Q: What does ωB97X-D3(BJ) give for gaseous PdH(hfac)⁻ (doublet, anion of: (hexafluoroacetylacetonato)hydridopalladium)?
A: The net Hirshfeld charge on the Pd atom is 0.18 e, the Hirshfeld charge on the terminal H atom bonded to the central Pd is -0.33 e, the hfac ligand Hirshfeld charge is -0.86 e, the Hirshfeld spin density on Pd is 0.84, the net Hirshfeld spin population at the lone H ligand of the central Pd is 0.09 and the Hirshfeld spin population on the hfac ligand is 0.06.